Simulation summary

Nb₂PbSrO₈ in C2/m
functional: DFT (LDA)
remark: doubtful: it includes the strain energy of another functional's geometry
energy of formation: -2.55 eV per atom